compound & space group & system & functional & result \\
\hline
ordered Ga$_{0.25}$Al$_{0.75}$N & Pm & - & DFT (PBE) & lattice constant a 5.082 Å; unit cell dimension b 3.150 Å; unit-cell parameter c 5.454 Å; density ρ 3.931 g/cm3; mean nearest-neighbour distance 1.908 Å; lattice parameter β (conventional cell) 90.04 deg \\
Al$_5$InN$_5$Sb & P3m1 & - & DFT (PBEsol) & lattice constant a 3.167 Å; unit-cell parameter c 18.59 Å; density ρ 4.540 g/cm3; mean nearest-neighbour distance 1.985 Å; shortest Sb–neighbor distance in the first coordination shell 2.874 Å; first-shell Sb bond distance (max.) 3.439 Å \\
Au$_2$Cs$_2$Br$_5$Cl & Fmm2 & under biaxial strain of -1.5% in the (001) plane & DFT (PBE) & lattice constant a 10.96 Å; unit cell dimension b 11.59 Å; unit-cell parameter c 11.28 Å; density ρ 5.077 g/cm3; mean nearest-neighbour distance 2.749 Å; shortest Cs–neighbor distance in the first coordination shell 3.954 Å \\
WMo3 & P4/mmm & +0.75% biaxial strain in the (001) plane & DFT (PBEsol) & lattice constant a 3.157 Å; unit-cell parameter c 6.241 Å; density ρ 12.59 g/cm3; mean nearest-neighbour distance 2.723 Å; shortest W–neighbor distance in the first coordination shell 2.726 Å; first-shell W bond distance (max.) 2.726 Å \\
Ni$_3$Pt$_5$Ge$_2$Si$_6$ & Pm & +2.25% strain applied along the [100] axis & DFT (PBE) & lattice constant a 8.282 Å; unit cell dimension b 3.525 Å; unit-cell parameter c 8.120 Å; density ρ 10.29 g/cm3; mean nearest-neighbour distance 2.389 Å; shortest Ge–neighbor distance in the first coordination shell 2.450 Å \\
Pb4Ni2W2O13 & Imm2 & - & PBE+U & lattice constant a 7.377 Å; unit cell dimension b 7.540 Å; unit-cell parameter c 10.46 Å \\
NdMnGa3 & Pnma & - & DFT (PBE) & lattice constant a 8.549 Å; unit cell dimension b 4.233 Å; unit-cell parameter c 10.73 Å \\
Sn$_2$Cu$_3$Ag$_3$ & Pm & under biaxial strain of -3% in the (001) plane & DFT (PBEsol) & lattice constant a 4.919 Å; unit cell dimension b 4.383 Å; unit-cell parameter c 5.875 Å; density ρ 9.856 g/cm3; mean nearest-neighbour distance 2.717 Å; shortest Sn–neighbor distance in the first coordination shell 2.720 Å \\